When a neutral Ca monovacancy in ordered Sr$_{0.5}$Ca$_{0.5}$IrSi (P4mm) (24-atom cell, from the pure elements) is calculated with optB86b-vdW (remark: doubtful: it includes the strain energy of another functional's geometry), the formation energy E$_f$ is 2.45 eV.

When a neutral S-on-Pt antisite in PtSTe (C2/m) (36-atom cell, from the pure elements) is calculated with rev-vdW-DF2 (remark: doubtful: it includes the strain energy of another functional's geometry), the formation energy E$_f$ is 1.53 eV.